Simulation summary

Q: What does DFT (r2SCAN) give for Zr$_{3}$Pd$_{4}$In$_{2}$ [P-3m1, trigonal]?
A: The volume-normalised absorption cross-section of a small spherical particle in water over 400–700 nm is 16 μm²/μm³ and the volume-normalised absorption cross-section of a small spherical particle in water over 700–1350 nm is 5.5 μm²/μm³.

Q: What does r²SCAN+rVV10 give for NaBa$_{4}$P$_{3}$O [I4/mcm, tetragonal]?
A: The hole effective mass in the ab plane is 1.3 mₑ and the m$_{h}$* along c is 6.9 mₑ.

Task: estimate the DFT (r2SCAN) result for RuCuZnAl [Pmmm, orthorhombic] (remark: metallic, and in good metals electrons carry most of the heat).
Answer: bulk/shear modulus ratio 2.09, longitudinal sound velocity v$_{L}$ 5.92 km/s, shear wave velocity 3.20 km/s, average sound speed v$_{avg}$ 3.58 km/s, Debye temp. 453 K and minimum lattice thermal conductivity κ$_{min}$ 1.2 W/(m K)

Task: estimate the r²SCAN+rVV10 result for β-Hg$_{2}$MoO$_{4}$ [P2$_{1}$/c, monoclinic].
Answer: m$_{e}$* 1.40 mₑ